DFT-PBEsol predicts that the (100) surface of MnFeCo in Fmm2 (4.1 Å film) has a mean nearest-neighbour distance of 2.365 Å, a slab thickness between the outermost nuclei of 2.913 Å and a shortest interatomic contact of 2.328 Å. DFT-PBEsol predicts that the (10-10) surface plane of Cs3RbBr2I2 in R-3m, No. 166 (4.5 Å slab) has a mean nearest-neighbour distance of 3.383 Å, a slab thickness between the outermost nuclei of 5.262 Å and a shortest interatomic contact of 3.200 Å. DFT-PBEsol predicts that the (11-20) surface of InBNSb in R3m (9.0 Å film) has a mean nearest-neighbour distance of 1.836 Å, a slab thickness between the outermost nuclei of 7.771 Å and a shortest interatomic contact of 1.352 Å. DFT-PBE predicts that the (11-20) surface plane of zinc tin nitride in R3m, No. 160 (3.4 Å slab) has a mean nearest-neighbour distance of 1.943 Å, a slab thickness between the outermost nuclei of 1.878 Å and a shortest interatomic contact of 1.920 Å. DFT-PBEsol gives the (010) surface of NbAl in Cmmm (19.3 Å film) a mean nearest-neighbour distance of 2.769 Å, a slab thickness between the outermost nuclei of 17.10 Å and a shortest interatomic contact of 2.769 Å. DFT-PBEsol predicts that a (100) surface slab of NbWGe2Si2 (thickness ≈ 12 Å, indices referred to the ordered cell, Hf substituted for the outermost Ge) has a mean nearest-neighbour distance of 2.648 Å, a separation of the outermost nuclei along the surface normal of 11.20 Å and a nearest-neighbor distance between a substituted site and the rest of the film of 2.728 Å. DFT-PBEsol predicts that the (10-10) surface plane of zirconium nitride in P63/mmc, No. 194 (8.2 Å slab) has a mean nearest-neighbour distance of 2.231 Å, a slab thickness between the outermost nuclei of 6.704 Å and a shortest interatomic contact of 2.169 Å. DFT-PBE gives the (11-20) surface plane of InAlPSb in P3m1, No. 156 (6.4 Å slab) a mean nearest-neighbour distance of 2.514 Å, a slab thickness between the outermost nuclei of 5.210 Å and a shortest interatomic contact of 2.351 Å. DFT-PBEsol predicts that the (010) surface plane of Zr4CN3 in C2/m, No. 12 (4.9 Å slab) has a mean nearest-neighbour distance of 2.214 Å, a slab thickness between the outermost nuclei of 3.314 Å and a shortest interatomic contact of 2.184 Å. DFT (LDA) gives the (11-20) surface plane of IGZO in R3m, No. 160 (6.6 Å slab) a mean nearest-neighbour distance of 1.918 Å, a slab thickness between the outermost nuclei of 5.150 Å and a shortest interatomic contact of 1.837 Å. DFT-r2SCAN gives the (11-20) surface of CdZn2S2Se in P3m1 (7.9 Å film) a mean nearest-neighbour distance of 2.348 Å, a slab thickness between the outermost nuclei of 7.015 Å and a shortest interatomic contact of 2.257 Å. DFT-PBEsol predicts that the (111) surface plane of α′-Ag3In in Pm-3m, No. 221 (7.2 Å slab) has a mean nearest-neighbour distance of 2.906 Å, a slab thickness between the outermost nuclei of 5.132 Å and a shortest interatomic contact of 2.897 Å. DFT-PBE predicts that the (11-20) surface plane of Ga2AlP3 in P3m1, No. 156 (3.9 Å slab) has a mean nearest-neighbour distance of 2.303 Å, a slab thickness between the outermost nuclei of 2.344 Å and a shortest interatomic contact of 2.301 Å. DFT-PBE gives the (11-20) surface plane of NiFe in R-3m, No. 166 (8.8 Å slab) a mean nearest-neighbour distance of 2.448 Å, a slab thickness between the outermost nuclei of 7.506 Å and a shortest interatomic contact of 2.411 Å. PBE+D3(BJ) gives a nanosheet of ordered SnS1.5Se0.5 in Pmc21, No. 26 (thickness of 2 layers) a mean nearest-neighbour distance of 2.606 Å, a separation of the outermost nuclei along the surface normal of 9.062 Å and an avg. interlayer spacing of 5.946 Å. DFT-PBEsol gives the (11-20) surface of MoP in P-6m2 (9.6 Å film) a mean nearest-neighbour distance of 2.406 Å, a slab thickness between the outermost nuclei of 8.288 Å and a shortest interatomic contact of 2.358 Å. rev-vdW-DF2 gives a nanosheet of boron nitride in P-6m2, No. 187 (thickness of 2 layers) a mean nearest-neighbour distance of 1.449 Å, a separation of the outermost nuclei along the surface normal of 3.282 Å and an avg. interlayer spacing of 3.281 Å. DFT-PBEsol predicts that the (10-10) surface plane of barium chloride in P-62m, No. 189 (6.9 Å slab) has a mean nearest-neighbour distance of 2.980 Å, a slab thickness between the outermost nuclei of 6.880 Å and a shortest interatomic contact of 2.902 Å. DFT-PBEsol gives the (11-20) surface plane of CoPdNi in P3m1, No. 156 (5.2 Å slab) a mean nearest-neighbour distance of 2.385 Å, a slab thickness between the outermost nuclei of 4.114 Å and a shortest interatomic contact of 2.311 Å. DFT-PBEsol gives the (11-20) surface plane of ordered PbS0.5Se0.5 in R-3m, No. 166 (8.5 Å slab) a mean nearest-neighbour distance of 2.756 Å, a slab thickness between the outermost nuclei of 6.311 Å and a shortest interatomic contact of 2.722 Å. DFT-PBEsol predicts that the (111) surface of Co in Fm-3m (8.0 Å film) has a mean nearest-neighbour distance of 2.389 Å, a slab thickness between the outermost nuclei of 5.906 Å and a shortest interatomic contact of 2.389 Å. DFT-PBEsol predicts that the (010) surface plane of ordered Zr0.5Ti0.5Si2 in Amm2, No. 38 (3.6 Å slab) has a mean nearest-neighbour distance of 2.437 Å, a slab thickness between the outermost nuclei of 2.744 Å and a shortest interatomic contact of 2.359 Å. DFT-PBE predicts that the (110) surface plane of zirconium disilicide in Fddd, No. 70 (6.6 Å slab) has a mean nearest-neighbour distance of 2.504 Å, a slab thickness between the outermost nuclei of 5.680 Å and a shortest interatomic contact of 2.402 Å. DFT-PBEsol gives a (110) surface slab of PdNi3 (roughly 8 Å in thickness, a {111} face of the cubic parent, outermost palladium substituted with platinum) a mean nearest-neighbour distance of 2.455 Å, a separation of the outermost nuclei along the surface normal of 6.314 Å and a nearest-neighbor distance between a substituted site and the rest of the film of 2.521 Å. DFT-PBEsol predicts that the (11-20) surface plane of ZnPbNP in P3m1, No. 156 (5.7 Å slab) has a mean nearest-neighbour distance of 2.102 Å, a slab thickness between the outermost nuclei of 4.460 Å and a shortest interatomic contact of 1.932 Å. DFT-PBE predicts that the (100) surface plane of PtNiGe2 in Pmn21, No. 31 (5.5 Å slab) has a mean nearest-neighbour distance of 2.397 Å, a slab thickness between the outermost nuclei of 3.637 Å and a shortest interatomic contact of 2.327 Å. DFT-PBE gives the (100) surface plane of ordered Mg0.6Zn0.4O in C2/m, No. 12 (17.5 Å slab) a mean nearest-neighbour distance of 2.058 Å, a slab thickness between the outermost nuclei of 16.34 Å and a shortest interatomic contact of 1.911 Å. r2SCAN+D3(BJ) predicts that a nanosheet of ordered WSe1.75S0.25 in R3m, No. 160 (thickness of 2 layers) has a mean nearest-neighbour distance of 2.488 Å, a separation of the outermost nuclei along the surface normal of 9.912 Å and an avg. interlayer spacing of 6.536 Å. DFT-r2SCAN predicts that the (0001) surface of corundum-type In2O3 in R-3c (9.7 Å film) has a mean nearest-neighbour distance of 2.081 Å, a slab thickness between the outermost nuclei of 7.541 Å and a shortest interatomic contact of 1.991 Å. DFT-PBEsol predicts that the (100) surface plane of palladium tetrafluoride in I41md, No. 109 (9.9 Å slab) has a mean nearest-neighbour distance of 1.897 Å, a slab thickness between the outermost nuclei of 9.494 Å and a shortest interatomic contact of 1.855 Å. DFT-PBEsol predicts that the (10-11) surface plane of magnesium metagermanate ilmenite (8.2 Å slab) has a mean nearest-neighbour distance of 1.867 Å, a slab thickness between the outermost nuclei of 7.784 Å and a shortest interatomic contact of 1.755 Å. DFT-PBE gives the (100) surface plane of Pt2CuAl6 in I4/mmm, No. 139 (6.2 Å slab) a mean nearest-neighbour distance of 2.510 Å, a slab thickness between the outermost nuclei of 4.119 Å and a shortest interatomic contact of 2.500 Å.